First-principles data

1. AgC₂O₂ in P2₁/c: r2SCAN+rVV10 cell volume per atom 12 Å³/atom
2. molybdenum (Mo), single arsenic impurity atom: DFT-r2SCAN ΔH_sol(As on Mo site) 0.27 eV, solution energy of As on the Mo site at saturation 0.98 eV, relaxation volume of As on the Mo site -1.8 Å3, As_Mo–vacancy binding energy 0.48 eV
3. TiPd₇I in P-1, (001) slab: r2SCAN+rVV10 work function 5.3 eV
4. Cu3PS4 in Pmn21: DFT-r2SCAN ρ 4.24 g/cc, E_compound − E_competing phases -64 meV/atom, E_coh 3.73 eV per atom
5. BiGeSbO6 in P312: DFT-HSE06 calculated minimum direct band gap 4.24 eV, calculated band gap with SOC 3.21 eV, ρ 7.26 g/cc, E_compound − E_competing phases -8 meV/atom
6. Hf₁₅N₁₆ in R-3m: r2SCAN+rVV10 cell volume per atom 12 Å³/atom
7. Al₂WO₆ in P4₂/mnm: DD-r2SCANH with spin-orbit coupling Eg^dir − Eg (DD-r2SCANH) 0.00 eV
8. Ga₄SbAs₂P in Pmn2₁: r2SCAN+rVV10 ρ 5.21 g/cc, E_compound − E_competing phases 30 meV/atom, E_coh 3.44 eV per atom
9. Lu₂Hf₃ in P2₁/m: DFT-r2SCAN ρ 12.04 g/cc, E_compound − E_competing phases 51 meV/atom, E_coh 5.50 eV per atom, DOS at EF 0.95 per eV per atom
10. Al₂GeO₅ in P-1, interstitial F atom (Fᵢ): r2SCAN, against HSE06's band edges donor CTL below the CB minimum 3.55 eV, acceptor CTL w.r.t. VBM 2.51 eV, ionization energy of the deepest defect level, measured from the nearer band edge 2.51 eV
11. NiRuSi2 in P21, (101) surface, no spin: DFT-r2SCAN surface formation energy 1.9 J m⁻²
12. trirutile-type magnesium ditantalate, O vacancy (V_O): the study of a defect (r2SCAN, against HSE06's band edges, with one trapped carrier's self-interaction removed) energy to form one oxygen vacancy in the most reducing (O-poor) limit, with the Fermi level at the centre of the band gap -0.69 eV
13. Hg₃Zn₃Se₄S₂ in I-42d: r2SCAN+rVV10 calculated VBM–CBM gap 0.6 eV
14. NaHoGe₂Te₄ in Pm: DFT-HSE06 (remark: 4f levels left out) calculated minimum direct band gap 1.43 eV, calculated band gap with SOC 1.20 eV
15. IrAlSi in F-43m: DFT-r2SCAN cell volume per atom 16 Å³/atom
16. MgZr₆O₁₂ in R-3: DFT-r2SCAN formation enthalpy -3.5 eV per atom